Computed values

the aqueous cleavage of the Si-N bond of Si(OSiH3)2(NH2)-NHSiH3 (a cluster model of silicon oxynitride) by water (helped by NH3) (3 further explicit waters, etchant at 1 mol/L, associative path) was studied in ωB97M-V/SMD//B3LYP-D4 (remark: this method missed its lab check), where its electronic energy of the third intermediate relative to the separated reactants (adduct) equals -67.4 kJ/mol, its electronic energy of the fourth transition state relative to the separated reactants (H transfer) equals -16.2 kJ/mol, its electronic energy of the fourth intermediate relative to the separated reactants (adduct) equals -42.4 kJ/mol, its electronic energy of the fifth transition state relative to the separated reactants (Si-N breaks) equals -41.2 kJ/mol and its electronic energy of the product complex relative to the separated reactants equals -98.3 kJ/mol.
an Al vacancy in the interfacial region of pseudomorphic Al₀.₅Ga₀.₅N on GaN(0001) (1.6 Å deep on the Al₀.₅Ga₀.₅N side of interface 1 with Ga-polar (0001) GaN, 4 N neighbours) was studied in DFT-HSE06 (remark: one site in one model; one charge is only metastable; the defect moves or rebonds away from this site; this method missed its lab check), where its vertical level above valence band of GaN (charge +4 to +3) equals 0.71 eV, its relaxation energy after the vertical transition (charge +4 to +3) equals 0.73 eV and its mass-weighted displacement ΔQ between the charge states (+4/+3) equals 1.9 amu^½ Å.
Within DFT-r2SCAN, ruthenium metal (space group Fm3̄m, #225) (under uniaxial tension along [221], all other stress components relaxed) (remark: not checked against measurements; in r2SCAN an instability sets in before the peak) is found to have an engineering tensile strain at the peak stress of 15 %.
Within r²SCAN with a full core hole, an O atom (neighbours Ga at 1.94 Å (which has 5 O), In at 2.10 Å (6 O), Ga at 2.13 Å (6 O), In at 2.14 Å (5 O)) in amorphous ternary oxide containing indium and gallium in a mole ratio of 1 to 2 (defect-free, quenched sample 1, rearranged to a lower-energy structure, broadened by 1 eV, energy axis aligned to the experimental ZnO peak) (remark: such values missed their lab check; a learned potential made the glass) is found to have an onset of the O K-edge absorption (where the cross-section reaches 0.25 Mb) of 531.86 eV, a centroid of the O K-edge absorption (over 528 to 548 eV) of 538.64 eV, a peak energy of the O K-edge absorption (1st of 2 peaks) of 533.3 eV and a peak energy of the O K-edge absorption (2nd of 2 peaks) of 538.8 eV.
Within HSE06 on r²SCAN geometries, an In atom (bonded to 5 O; 3.88 Å from the defect) at an O vacancy with one H 2.8 Å away (charge -1; as H on metal; the missing O was bonded to 4 In; the metals nearest to the vacant site are In at 1.7 Å, In at 2.0 Å, In at 2.2 Å, In at 2.4 Å and Ga at 3.4 Å) in amorphous mixed oxide of indium, gallium and zinc in the atomic proportions 3:2:1 (remark: such values missed their lab check, which had only other elements; a learned potential made the glass; it may ionize in a larger cell; metals trap two of the electrons, and in HSE06 such forms are almost never as stable as charge +1) is found to have a quadrupole coupling C_Q of ¹¹⁵In of 255 MHz.
A surface Ge atom (bonded to 3 Ge, and to S of the adsorbate; 0.7 Å below the adsorbate-free surface's top heavy atom) beside reacted SF4 (split into F2S (on Ge) and 2 × F (on Ge)) on bare Ge(100), with buckled dimers (p(2×2)) (coverage 0.78 per nm²) was studied in r²SCAN ΔSCF on r²SCAN+rVV10 geometries (remark: its lab check passed, but had no case like this; a 3p hole stands in for the 3d one; other products may be lower), where its core-level Ge 3d5/2 binding energy (from the vacuum level of the adsorbate-free surface, calibrated to one measured line) equals 34.44 eV, its core-level Ge 3d5/2 binding-energy shift (relative to the substrate's own line) equals 0.64 eV, its initial-state part of the Ge 3d5/2 shift (relative to the substrate's own line) equals 0.57 eV and its final-state (screening) part of the Ge 3d5/2 shift (relative to the substrate's own line) equals 0.07 eV.
Within rev-vdW-DF2, cyclo[CH(SiI2)CHCHCHCH] adsorbed on Si-terminated HfSi(210) (axes b < c < a) (remark: this method missed its lab check) is found to have a formation energy (against HI(g), SiH4(g), CH4(g) and H2(g)) of 1.55 eV.
The band of the Al-N stretch of NH2 bonded to Al and Mo (mixed with the wag of NH2 bonded to Al; 2 modes per cell) at the reacting site after the step N-H* + MoO2Cl2 → N-MoO2Cl* + HCl on AlN(10-10), with one NH2 on each top Al and one H on each top N (0.9 nm² cell) was studied in DFT-PBEsol (remark: not checked against measurements; the product may have lower forms; less sure, as it couples to atoms that were held), where its infrared intensity (per cell, field normal to the surface) equals 12 km/mol.
A surface O atom (bonded to H and Si, and to In of the adsorbate; donating an H bond to O; 0.1 Å below the adsorbate-free surface's top heavy atom) beside the adsorbed product of the step O-InCl2* + Sb(SiMe3)3 → O-InCl(Sb(SiMe3)2)* + SiMe3Cl (earlier: InCl3 monomer binds at O-H and loses Cl as HCl) on (101)-oriented α-cristobalite SiO₂ with a single-silanol surface concentration of 4.9 × 10¹⁴ cm⁻² (surface coverage 0.61 nm⁻²) was studied in r²SCAN+rVV10 (remark: the product may have lower forms), where its bond length O-H equals 0.98 Å, its bond length O-Si equals 1.67 Å, its bond length O-In (to the adsorbate) equals 2.33 Å and its hydrogen-bond length from H to its acceptor (donated to O) equals 2.17 Å.
Within RPBE//rev-vdW-DF2, the reaction Hf(NH2)CpCl* → Hf(NH2)(Cp)* + Cl* on Hf/N-terminated HfN(100) (remark: this method puts whole depositions too far uphill) is found to have a reaction energy (each species adsorbed separately) of -0.06 eV.
Within DFT-r2SCAN, BZO (space group Pm3̄m, #221) (cubic perovskite, uniaxial tensile stress along [111], all other stress components zero) (remark: not checked against measurements; in r2SCAN an instability sets in before the peak) is found to have an engineering tensile strain at the peak stress of 52.5 %.
Within harmonic transition-state theory on RPBE//rev-vdW-DF2, the reaction ZrCpCl3* + AlI3* → ZrCpCl2* + AlClI3* on Al-terminated D023-ZrAl3(110) (remark: the saddle has no imaginary mode on a rigid slab; the saddle is mainly another motion than the bond's breaking; further bonds break past the saddle) is found to have a log10 of the forward rate constant in s⁻¹ (200 °C, per site at unit coverages) of 5.0, a log10 of the forward rate constant in s⁻¹ (300 °C, per site at unit coverages) of 6.2, a log10 of the forward rate constant in s⁻¹ (400 °C, per site at unit coverages) of 7.0 and a log10 of the backward rate constant in s⁻¹ (300 °C, per site at unit coverages) of 8.3.